Simulation summary

| crystal | symmetry | case | theory | remark | result |
|---|---|---|---|---|---|
| As1 Ga2 In1 Sb2 | P3m1, No. 156 | - | LDA | - | density of states within about 0.4 eV of the Fermi energy 0.098 states/eV per atom |
| Al6 Co1 Cu2 Ni1 | P3m1, No. 156 | - | r2SCAN | - | density of states within about 0.4 eV of the Fermi energy 0.222 states/eV per atom |
| MnP-type WP(001) surface | Pnma, No. 62 | 6.2 Å thin film | PBEsol | - | surface energy σ 2.50 J/m2 |
| S3 Se1 Sn2 | C2/m, No. 12 | - | LDA (VWN) | - | theoretical largest gap near E$_{F}$ 0.655 eV; theoretical ε(lowest unoccupied) − ε(highest occupied) 0.655 eV |
| C1 Ta1 V1(11$\bar{2}$0) surface | P3m1, No. 156 | 7.5 Å thin film | PBEsol | - | density of states within about 0.2 eV of the Fermi energy 0.786 states/eV per atom |
| Os3RuP8 | C2/m | - | GLLB-SC | - | CBM effective mass 0.69 m_0 |
| Nb1 Ta1 Te8(100) surface | P422, No. 89 | 6.6 Å thin film | RPBE | doubtful: it includes the strain energy of another functional's geometry | surface energy σ 0.05 J/m2 |
| Cd1 In4 Se8 Zn1 | C2, No. 5 | - | PBEsol | - | heat of formation -0.54 eV atom⁻¹ |
| chalcopyrite CuGaSe$_{2}$ | - | neutral missing Ga atom, 32 atoms per supercell, pure elements as reference | PW91 | doubtful: it includes the strain energy of another functional's geometry | defect formation enthalpy ΔH$_{f}$ 2.00 eV |
| Bi3 Ge1 Sb1 Te7 | P3m1, No. 156 | substitutional Se impurity at the Te site (site 6 of 7), 1 of 21 replaced | rev-vdW-DF2 | - | lattice constant a 4.358 Å; c 23.72 Å; average bond length at the dopant site (3 nearest neighbors) 2.907 Å; change in cell volume per atom -0.760 % |
| As1 Ni1 Se1 | P2$_{1}$3, No. 198 | substitutional Te impurity at the Se site, 1 of 8 replaced | PBE | - | substitution energy E$_{sub}$ 0.43 eV |
| Ge5 Si1(100) surface | Imm2, No. 44 | 8.0 Å thick hydrogen-passivated film | PBE | - | ionisation energy 4.48 eV |